At the HSE level, intermetallic Nb₅MnIr₄ (P4/mmm) shows a calculated electronic band gap of 0.00 eV.
At the HSE level, SrZrN2 (I-42d) (at 6 GPa) shows an effective mass of electrons of 0.62 m₀.
According to r2SCAN+rVV10, the platinum palladium germanide PtPd₃Ge₄ (Pm) has a calculated electronic band gap of 0.00 eV.
At the HSE level, BaLaCuS₂Se (Cmcm) (+1.5% (100) biaxial strain) shows a calculated lowest direct band-gap energy E_dir of 2.264 eV.
According to HSE, intermetallic Cu₂In₃Bi₂ (C2/m) has a calculated electronic band gap of 0.00 eV.
At the r²SCAN level, the rubidium strontium tin sulfide Rb₂SrSn₂S₄ (C2/m) (+1% (001) biaxial strain) (remark: doubtful) shows a harmonic mean of the directional hole effective masses of 0.590 m₀.
According to AM05, CuAgAl₂S₂Te₂ (C2) (ordered, space group P1, 50% unlike pairs) has an effective mass of electrons of 0.19 m₀.
According to GGA-PBEsol, FeCoSi (P3m1) (+1% biaxial strain in the (11-20) plane) has a mean density of states in a window of roughly ±0.2 eV centred on E_F of 0.665 states/eV per atom, a spin polarization near the Fermi level of -18.60 %, a maximum atom-resolved spin moment of 2.620 Bohr magnetons and a mean biaxial stress (tension positive) of 4.014 GPa.
At the r²SCAN level, the cesium indium fluoride Cs₃InF₄ (R3m) shows a harmonic mean of the directional hole effective masses of 3.765 m₀.
At the r²SCAN level, Hg₅SeTe₄ (I4̄m2) shows a crystal density of 7.696 g/cc, a nearest-neighbor distance averaged over all atoms of 2.804 Å, a lattice parameter along the a axis of 4.612 Å, a cell length c of 32.31 Å and a mean distance d_avg of the 4 nearest atoms from the Hg site of 2.816 Å.
According to AM05, the hafnium platinum nickel silicide Hf₂PtNiSi₄ (Pm) (+0.75% (001) biaxial strain) has a mean density of states in a window of roughly ±0.2 eV centred on E_F of 0.298 states/eV per atom, a strain energy E_s of 1.218 meV/atom and a mean biaxial stress (tension positive) of 1.804 GPa.
According to GGA-PBEsol, intermetallic CrCu₂Pd (Fm3̄m) (remark: not the ground state) has a crystal density of 9.103 g/cc, a nearest-neighbor distance averaged over all atoms of 2.567 Å, a lattice parameter along the a axis of 5.928 Å and a mean distance d_avg of the 8 nearest atoms from the Cu site of 2.567 Å.
At the GGA-PBEsol level, intermetallic V₅Ru₄Pt (P4/mmm) shows an E_f of -0.21 eV/atom.
According to GGA-PBEsol, intermetallic YCuGa (C2/m) has a mean density of states in a window of roughly ±0.2 eV centred on E_F of 0.527 states/eV per atom, a G_VRH of 50.32 GPa, a Hill-averaged Young's modulus of 127.5 GPa, a Poisson's ratio (Hill) of 0.266, a longitudinal wave velocity of the polycrystalline aggregate of 4.849 km s⁻¹ and a polycrystalline transverse sound velocity of 2.736 km s⁻¹.
At the PET-MAD-S 1.6 (machine-learned potential) level, intermetallic Zr₂Sn (P6₃/mmc) shows a Debye temperature from elastic constants of 311.5 K.
At the PET-MAD-S 1.6 (machine-learned potential) level, intermetallic VNbWRu₃ (P4mm) shows a volume of 14.7 Å3/atom.
At the HSE06+D3 level, Kr (krypton) (P6₃/mmc) (under 8 GPa pressure) shows a calculated lowest direct band-gap energy E_dir of 9.299 eV. As measured, Kr (solid, Fm-3m) at ambient pressure has a band gap of 11.7 eV (20 K, optical absorption).
According to r²SCAN, Hg₂Mg₆S₇Se (P3m1) (same cell size and shape as Hg₂Cd₆S₇Se) has an effective mass of electrons of 0.22 m₀.
At the MACE-MPA-0 (machine-learned potential) level, HfIrSi (P-62m) (remark: without LO-TO splitting) shows a highest-frequency Γ mode without LO–TO splitting of 351 cm^-1.
According to r²SCAN, In₅PAs₄ (Imm2) (+1.5% (100) biaxial strain) has a maximum first-shell bond length around phosphorus of 2.594 Å and an out-of-plane strain normal to (100) of -0.956 %.
At the BLYP level, Cd₅S₂Se₂Te (C2/m) (remark: doubtful: it includes the strain energy of another functional's geometry) shows an E_f of -0.34 eV/atom.
According to MACE-MPA-0 (machine-learned potential), RbPbBr3 (Pnma) has a volume of 38.6 Å3/atom.
According to vdW-DF3-opt2, CdH2 (Pbcn) has a volume of 11.6 Å3/atom.
According to MACE-MPA-0 (machine-learned potential), Li4PbP2 (R-3m) (remark: without LO-TO splitting) has a highest-frequency Γ mode without LO–TO splitting of 379 cm^-1.